Computed values

Calculations on platinum at the arsenic position (PtAs) in α-As2Te3 [C2/m] (4i Wyckoff site, 6 Te neighbours, mean distance 2.87 Å) with r2SCAN+rVV10 yield a distance from the Pt atom to its nearest neighbour, Te (charge +1) of 2.66 Å and a displacement of the Pt atom from the lattice site (charge +1) of 0.13 Å.